Simulation summary

CoCuF$_{8}$Na$_{4}$ [I4/mcm, no. 140] by PBE+U → lattice constant a 5.668 Å, lattice constant c 23.86 Å